## Si(110) slab with the remaining surface sites capped by H atoms, reaction SiF4(g) → SiF3* + F* (dissociative adsorption) at two bonded surface atoms (bare Si and bare Si), 1.25 nm² supercell
transition-state theory on RPBE//r2SCAN+rVV10 results
remark: r2SCAN+rVV10 missed its lab check on barriers
log10(r/s⁻¹) per free site from the gas at 1 Torr and 400 °C: -4.5
log10(r/s⁻¹) per free site from the gas at 1 Torr and 600 °C: -2.9
log10(r/s⁻¹) per free site from the gas at 1 Torr and 800 °C: -1.9
log10(r/s⁻¹) per free site from the gas at 1 Torr and 1000 °C: -1.2

## bare Si(001)-2×1 surface, reaction PH3(g) → PH2* + H* (dissociative adsorption; PH2 goes to the Si atom and H to the P atom) at the two atoms of one dimer (bare Si and bare P), 2.36 nm² surface cell
transition-state theory on rev-vdW-DF2//r2SCAN+rVV10 results
remark: r2SCAN+rVV10 missed its lab check on barriers; a lower path may exist
log10(rate/s⁻¹) per free site from the gas at 1 Torr, 400 °C: 2.8
log10(rate/s⁻¹) per free site from the gas at 1 Torr, 600 °C: 2.7
log10(rate/s⁻¹) per free site from the gas at 1 Torr, 800 °C: 2.8
log10(rate/s⁻¹) per free site from the gas at 1 Torr, 1000 °C: 2.8

## 2×1-reconstructed Si0.5Ge0.5(100) surface, one H per dimer atom, etch step (*Ge)2(*GeH)SiH + Cl2(g) → (*Ge)2SiHCl + *GeHCl (Cl2 breaking the Si-Ge dimer bond), Si site, starting bonds (Å): H 1.49, Ge 2.38, Ge 2.39, Ge 2.44, cell 1.22 nm²
transition-state theory on rev-vdW-DF2//r2SCAN+rVV10 results
remark: r2SCAN+rVV10 missed its lab check on barriers; a lower path may exist; one random arrangement of the alloy
log10(rate/s⁻¹) per free site, from the gas at 1 Torr and 25 °C: 3.2
log10(rate/s⁻¹) per free site, from the gas at 1 Torr and 250 °C: 3.1
log10(rate/s⁻¹) per free site, from the gas at 1 Torr and 600 °C: 3.2
log10(k/s⁻¹) from the adsorbed state at 25 °C: 9.3
log10(k/s⁻¹) from the adsorbed state at 250 °C: 10.7
log10(k/s⁻¹) from the adsorbed state at 600 °C: 11.4

## SiO2(101) surface (α-cristobalite) bearing 4.9 OH/nm² as single silanols, reaction O-Ta(NMe2)4* + H2O → O-Ta(NMe2)3(OH)* + HNMe2 (co-reactant's ligand exchange; following O-H* + Ta(NMe2)5 → O-Ta(NMe2)4* + HNMe2; the grafted Ta is bonded to one O of the surface), 1.63 nm² surface cell
transition-state theory on rev-vdW-DF2//r2SCAN+rVV10 results
remark: r2SCAN+rVV10 missed its lab check on barriers
log10(rate/s⁻¹) per free site from the gas at 1 Torr, 200 °C: 4.8
log10(rate/s⁻¹) per free site from the gas at 1 Torr, 300 °C: 4.2
log10(rate/s⁻¹) per free site from the gas at 1 Torr, 400 °C: 3.9
log10(k/s⁻¹) from the adsorbed state at 100 °C: 8.9
log10(k/s⁻¹) from the adsorbed state at 200 °C: 9.6
log10(k/s⁻¹) from the adsorbed state at 300 °C: 10.0

## Ge(111) with each top-layer Ge atom bearing one H, reaction Ge-H* + MoO2Cl2 → Ge-MoO2Cl* + HCl (ligand exchange on a hydrogen-ended surface), 1.25 nm² surface cell
transition-state theory on RPBE//r2SCAN+rVV10 results
remark: not checked against measurements
log10(rate/s⁻¹) per free site from the gas at 1 Torr, 100 °C: -22.3
log10(rate/s⁻¹) per free site from the gas at 1 Torr, 200 °C: -17.3
log10(rate/s⁻¹) per free site from the gas at 1 Torr, 300 °C: -14.0
log10(rate/s⁻¹) per free site from the gas at 1 Torr, 400 °C: -11.7

## hydrogen-covered Si(001)-(2×1) surface, apart from the reaction site, with one tin atom directly underneath that site, reaction Si2H6(g) → SiH3* + SiH3* (dissociative adsorption) at the two atoms of one dimer (bare Si and bare Si), 2.36 nm² surface cell
transition-state theory on r2SCAN+rVV10 results
remark: this method missed its lab check on barriers
log10(rate/s⁻¹) per free site from the gas at 1 Torr, 400 °C: 1.2
log10(rate/s⁻¹) per free site from the gas at 1 Torr, 600 °C: 1.5
log10(rate/s⁻¹) per free site from the gas at 1 Torr, 800 °C: 1.7
log10(rate/s⁻¹) per free site from the gas at 1 Torr, 1000 °C: 1.9
log10(k/s⁻¹) from the adsorbed state at 400 °C: 8.9
log10(k/s⁻¹) from the adsorbed state at 600 °C: 9.8

## otherwise hydrogen-covered (000-1) face of 4H-SiC with bilayer steps, reaction SiH3CH3(g) → SiH2CH3* + H* (dissociative adsorption; SiH2CH3 goes to the C atom and H to the Si atom) at an atom of a step's edge and the lower terrace's nearest (bare Si and bare C), 2.62 nm² surface cell
transition-state theory on r2SCAN+rVV10 results
remark: this method missed its lab check on barriers; a barrierless path may exist; a lower path may exist; the saddle may be that of another motion
log10(rate/s⁻¹) per free site from the gas at 1 Torr, 1100 °C: 3.6
log10(rate/s⁻¹) per free site from the gas at 1 Torr, 1350 °C: 3.4
log10(rate/s⁻¹) per free site from the gas at 1 Torr, 1600 °C: 3.3

## β-Si3N4(0001) with 6.0 NH2 and 6.0 NH per nm², reaction N-H* + SiCl4 → N-SiCl3* + HCl (first ligand exchange), 1.50 nm² cell
transition-state theory on rev-vdW-DF2//r2SCAN+rVV10 results
remark: r2SCAN+rVV10 missed its lab check on barriers; a lower path may exist
log10(rate/s⁻¹) per free site from the gas at 1 Torr, 100 °C: 1.6
log10(rate/s⁻¹) per free site from the gas at 1 Torr, 200 °C: 1.3
log10(rate/s⁻¹) per free site from the gas at 1 Torr, 300 °C: 1.2
log10(rate/s⁻¹) per free site from the gas at 1 Torr, 400 °C: 1.1
log10(k/s⁻¹) from the adsorbed state at 100 °C: 10.0
log10(k/s⁻¹) from the adsorbed state at 200 °C: 10.6

## β-ZrF4(100), ligand transfer F* + CCl4 → Cl* + CFCl3, which hands Cl to a top Zr atom (originally bonded to 6 F), 1.54 nm² cell
transition-state theory on rev-vdW-DF2//r2SCAN+rVV10 results
remark: r2SCAN+rVV10 missed its lab check on barriers
log10(rate/s⁻¹) per free site, from the gas at 1 Torr and 150 °C: -2.0
log10(rate/s⁻¹) per free site, from the gas at 1 Torr and 250 °C: -1.3
log10(rate/s⁻¹) per free site, from the gas at 1 Torr and 350 °C: -0.9
log10(k/s⁻¹) from the adsorbed state at 150 °C: 5.8
log10(k/s⁻¹) from the adsorbed state at 250 °C: 7.1
log10(k/s⁻¹) from the adsorbed state at 350 °C: 8.0

## Cl-covered Si0.75Ge0.25(001)-2×1, strained to the lattice of Si (−1.0%), reaction H(g) + Cl* → HCl(g) (abstraction by a radical) at a surface Si atom, 2.36 nm² cell
transition-state theory on rev-vdW-DF2//r2SCAN+rVV10 results
remark: r2SCAN+rVV10 missed its lab check on barriers; one random arrangement of the alloy
log10(rate/s⁻¹) per free site from the gas at 1 Torr, 400 °C: 5.4
log10(rate/s⁻¹) per free site from the gas at 1 Torr, 600 °C: 5.5

## adsorbate-free Si(001)-(2×1) with one Sb atom immediately below the reaction site, reaction AsH3(g) → AsH2* + H* (dissociative adsorption) at the two atoms of one dimer (bare Si and bare Si), 2.36 nm² surface cell
transition-state theory on rev-vdW-DF2//r2SCAN+rVV10 results
remark: r2SCAN+rVV10 missed its lab check on barriers; its electronic state is in doubt
log10(rate/s⁻¹) per free site from the gas at 1 Torr, 400 °C: 3.4
log10(rate/s⁻¹) per free site from the gas at 1 Torr, 600 °C: 3.2
log10(rate/s⁻¹) per free site from the gas at 1 Torr, 800 °C: 3.2
log10(rate/s⁻¹) per free site from the gas at 1 Torr, 1000 °C: 3.1
log10(k/s⁻¹) from the adsorbed state at 400 °C: 8.3
log10(k/s⁻¹) from the adsorbed state at 600 °C: 9.3

## hydroxylated α-Al2O3(0001), with 15.3 bridging OH per nm², reaction O-HfCl3* + H2O → O-HfCl2(OH)* + HCl (co-reactant's ligand exchange; following O-H* + HfCl4 → O-HfCl3* + HCl; the grafted Hf is bonded to one O and two OH of the surface), 1.37 nm² cell
transition-state theory on HSE06-D3(BJ)//r2SCAN+rVV10 results
remark: r2SCAN+rVV10 missed its lab check on barriers; the products lie above the transition state
log10(rate/s⁻¹) per free site from the gas at 1 Torr, 100 °C: 3.0
log10(rate/s⁻¹) per free site from the gas at 1 Torr, 200 °C: 3.1
log10(rate/s⁻¹) per free site from the gas at 1 Torr, 300 °C: 3.1
log10(rate/s⁻¹) per free site from the gas at 1 Torr, 400 °C: 3.2
log10(k/s⁻¹) from the adsorbed state at 100 °C: 4.3
log10(k/s⁻¹) from the adsorbed state at 200 °C: 6.2

## 6-coordinate surface site on α-AlF3(01-12), ligand transfer F* + SiCl4 → Cl* + SiFCl3, which hands Cl to a top Al atom (originally bonded to 6 F; already with 1 Cl in place of as many F), 1.92 nm² surface cell
transition-state theory on RPBE//r2SCAN+rVV10 results
remark: r2SCAN+rVV10 missed its lab check on barriers; the products lie above the transition state
log10(rate/s⁻¹) per free site, from the gas at 1 Torr and 150 °C: -29.4
log10(rate/s⁻¹) per free site, from the gas at 1 Torr and 250 °C: -23.7
log10(rate/s⁻¹) per free site, from the gas at 1 Torr and 350 °C: -19.7

## pristine GaAs(110), etch step HCl(g) → Cl (on 1 Ga) + H (on 1 As) (HCl splitting its H-Cl bond, starting over Ga and As), 1.35 nm² surface cell
transition-state theory on r2SCAN+rVV10 results
remark: not checked against measurements; a barrierless path may exist; a lower path may exist
log10(r/s⁻¹) for barrier crossing per vacant site from the gas at 1 Torr and 25 °C: 2.6
log10(r/s⁻¹) for barrier crossing per vacant site from the gas at 1 Torr and 250 °C: 2.6
log10(r/s⁻¹) for barrier crossing per vacant site from the gas at 1 Torr and 600 °C: 2.8
log10(k/s⁻¹) for barrier crossing from the adsorbed state at 25 °C: 6.4
log10(k/s⁻¹) for barrier crossing from the adsorbed state at 250 °C: 8.4
log10(k/s⁻¹) for barrier crossing from the adsorbed state at 600 °C: 9.5